formula, symmetry, method, mean imaginary dielectric constant ε₂ due to interband transitions at wavelengths of 800 to 2500 nm
Al2 Fe1 Ir2 Mn1 Ti2, P-4m2, DFT-r2SCAN, 28
Rh1 S4 Ti2, C2/m, DFT-r2SCAN, 29
SrPdAu4, F-43m, DFT-r2SCAN, 37
Pt12 Sc3 Ti1, P4/mmm, DFT-r2SCAN, 25
Ga1 Pd1 Rh1 Zr1, I-4m2, DFT-r2SCAN, 30
Y3Rh9Sn3B2, P-62m, DFT-r2SCAN, 32
Ca1 Ir4 La1 Si4, P4/mmm, DFT-r2SCAN, 21
Ag1 Sn1 Sr1, Imm2, DFT-r2SCAN, 8.2
Al1 Si3 Sr2 Zn4, P-4m2, DFT-r2SCAN, 15
Ca1 Pd2 Sc2, P4/mbm, DFT-r2SCAN, 31
Bi3 Ge1 Te4 Y8, R-3m, r2SCAN+rVV10, 2.2
Cu1 N1 Y2, Cmcm, DFT-r2SCAN, 19
Co2 Ni1 Pt1, I-4m2, DFT-r2SCAN, 44
Fe3 Ir1 Ta2, P63/mmc, DFT-r2SCAN, 64
Ag14 Bi1 In1, P4/mmm, DFT-r2SCAN, 41
As1 Au1 Sc2, Cmcm, DFT-r2SCAN, 15
La2 N1 V1 Zn1, P4/mmm, DFT-r2SCAN, 28
Si3 Zr5, I4/mcm, DFT-r2SCAN, 37
Ba3 Ge2 In4, C2/m, DFT-r2SCAN, 15
La2 Rh3, Fdd2, DFT-r2SCAN, 41
As6 Sc1 Sr3 Zr2, C2/m, r2SCAN+rVV10, 12
Sc2 Se1 Si1, P4/mmm, DFT-r2SCAN, 21
PdV2Se6, C2/m, r2SCAN+rVV10, 13
Al1 Ga2 Hf3 Ir2 Ni1, Amm2, DFT-r2SCAN, 26
La2MgZn4Si3, P-4m2, DFT-r2SCAN, 36
Sc2Ru5InSi2, P4/mbm, DFT-r2SCAN, 22
Y2Sc3Ru2, C2/m, DFT-r2SCAN, 35
Cr7 Mo6, R-3m, DFT-r2SCAN, 64
Zr5Sn3S, P63/mcm, DFT-r2SCAN, 32
K1 P1 Rh2 Sb1, I4mm, DFT-r2SCAN, 8.3
Fe1 Ni4, I4/m, DFT-r2SCAN, 38
ZrTa2N4, Cmcm, DFT-r2SCAN, 17